DFT (PBEsol) predicts that ordered Mg0.4Zn0.6Se0.8Te0.2 in R3m, #160 has a lowest optical phonon at the zone centre (negative if imaginary) of 24.49 cm⁻¹.

AM05 gives a neutral carbon interstitial defect in Al3CoCu2 in P3m1, #156 (54 atoms per supercell) a density of states within about 0.4 eV of the Fermi level of 0.489 states/eV per atom, a spin polarisation near the Fermi level of -12.08 %, a net spin moment of the cell of 3.837 μB and a largest spin moment on one atom of 0.555 μB.

DFT (r2SCAN) predicts that the (001) surface of V5Al2 in C2/m (13.2 Å film) has a surface energy of 2.6 J/m².

DFT (r2SCAN) predicts that Pb substituting for Ge (site 1 of 3) in Sn2Ge3S2Se3 in Cm (1 in 9) (remark: doubtful: the cells may differ in a second way, such as a distortion that only some of them made, so their differences needn't come from the stated change) has a substitution energy of -1.1 eV.

r²SCAN+rVV10 gives a neutral N interstitial in CrAu3 in I4/mmm (32-atom cell) a density of states within about 0.4 eV of the Fermi level of 0.330 states/eV per atom, a spin polarisation near the Fermi level of -12.18 %, a net spin moment of the cell of 2.171 μB and a largest spin moment on one atom of 3.866 μB.

r²SCAN+D3(BJ)-ATM predicts that the neutral indium vacancy (site 2 of 4) in ordered In0.8Al0.2N in Cm, #8 (30 atoms per supercell) has a net spin moment of the cell of 3 μB and a largest spin moment on one atom of 0.701 μB.

DFT (r2SCAN) gives a substitutional vanadium impurity at the hafnium site in ordered Hf0.5Ti1.5Al in P-3m1, #164 (site fraction 1/6) a density of states within about 0.4 eV of the Fermi level of 0.917 states/eV per atom.

HSE03 gives the (010) surface of Se3Tl2Zr in P21/m, #11 (film thickness 8.0 Å) a theoretical smallest direct gap of 2.478 eV.